DFT results

alpha-tellurium dioxide was studied in HSE06+BSE, where its median photon energy of the optical transitions equals 5.790 eV.

lead metastannate (space group R-3, no. 148) was studied in HSE06+BSE, where its median photon energy of the optical transitions equals 5.850 eV.

CdBa2Se2F2 (space group P-4m2, no. 115) (under +2.4% shear between [100] and [001]) was studied in HSE06+BSE, where its median photon energy of the optical transitions equals 6.056 eV.

Zr2SOH2Br2 (space group Pm, no. 6) (under +3.6% shear between [100] and [010]) was studied in r²SCAN+D3(BJ), where its median photon energy of the optical transitions equals 6.003 eV, its E_strained − E_unstrained equals 4.939 meV atom⁻¹ and its τ equals 2.557 GPa.

AgMg2O6I (space group R3, no. 146) was studied in GGA-PBEsol, where its median photon energy of the optical transitions equals 7.636 eV.

ReRb3O4 (space group Imm2, no. 44) was studied in r2SCAN meta-GGA, where its median photon energy of the optical transitions equals 7.264 eV.

cadmium germanium phosphide chalcopyrite ((110) plane strained biaxially by +2.4%) was studied in r2SCAN meta-GGA, where its median photon energy of the optical transitions equals 3.888 eV, its E_strained − E_unstrained equals 11.18 meV atom⁻¹ and its average in-plane stress (tensile positive) equals 3.312 GPa.

CH6N3O4Re (space group P-1, no. 2) (under an applied pressure of 2 GPa) was studied in r²SCAN+D3(BJ), where its median photon energy of the optical transitions equals 8.224 eV.

Within r2SCAN meta-GGA, Sr3ZnO4 (space group Amm2) is found to have a median photon energy of the optical transitions of 7.856 eV.

Ga2F3 (space group C2/m, no. 12) was studied in G0W0+BSE, where its median photon energy of the optical transitions equals 6.170 eV.

Within r2SCAN meta-GGA, HfAl2PbO6 (space group Amm2, no. 38) is found to have a median photon energy of the optical transitions of 8.584 eV.

Within HSE06+BSE, Sr2SH2 (space group P-3m1) (+4.5% shear strain between [1-100] and [0001]) is found to have a median photon energy of the optical transitions of 5.714 eV.

cinnabar-type cadmium telluride (under +3.6% shear between [11-20] and [0001]) was studied in r2SCAN meta-GGA, where its median photon energy of the optical transitions equals 3.675 eV, its E_strained − E_unstrained equals 2.478 meV atom⁻¹ and its τ equals 0.697 GPa.

Mg2Ge3ZnO6 (space group Pm, no. 6) (keeping the Mg2Sn3ZnO6 lattice) was studied in rev-vdW-DF2, where its median photon energy of the optical transitions equals 5.242 eV.

TeSe3O8 (space group Pm, no. 6) was studied in rev-vdW-DF2, where its median photon energy of the optical transitions equals 6.099 eV.

antifluorite magnesium germanide (+2% [001] uniaxial strain) was studied in GGA-PBEsol, where its median photon energy of the optical transitions equals 2.677 eV, its E_strained − E_unstrained equals 2.701 meV atom⁻¹ and its uniaxial stress (tension positive) equals 2.054 GPa.

Within r2SCAN meta-GGA, ordered GeS0.2Te0.8 (space group R-3m, no. 166) is found to have a median photon energy of the optical transitions of 1.335 eV.

gold(III) chloride (space group P21/c, no. 14) ((001) plane strained biaxially by +2.25%) was studied in r²SCAN+rVV10, where its median photon energy of the optical transitions equals 4.544 eV, its E_strained − E_unstrained equals 0.958 meV atom⁻¹ and its average in-plane stress (tensile positive) equals 0.297 GPa.

Within r2SCAN meta-GGA, monoclinic BiSrO3 ((010) plane strained biaxially by -1.5%) is found to have a median photon energy of the optical transitions of 4.364 eV, an E_strained − E_unstrained of 4.699 meV atom⁻¹ and an average in-plane stress (tensile positive) of -3.053 GPa.

potassium niobate (space group Pm-3m, no. 221) (+1% [001] uniaxial strain) was studied in GGA-PBEsol, where its median photon energy of the optical transitions equals 5.020 eV, its E_strained − E_unstrained equals 1.402 meV atom⁻¹ and its uniaxial stress (tension positive) equals 3.729 GPa.

AcLi2NaP2 (space group P-3m1, no. 164) (+1.6% [0001] uniaxial strain) was studied in WC, where its median photon energy of the optical transitions equals 3.458 eV.

Within r2SCAN meta-GGA, ordered CsZnAs0.5P0.5 (space group P-6m2, no. 187) is found to have a median photon energy of the optical transitions of 3.981 eV.

Within r2SCAN meta-GGA, Sn2BiScBa2O9 (space group Cmmm, no. 65) is found to have a median photon energy of the optical transitions of 7.109 eV.

Within OFR2, Ni2In-type CaH2 (space group P63/mmc) (started as P63/mmc) is found to have a median photon energy of the optical transitions of 5.510 eV.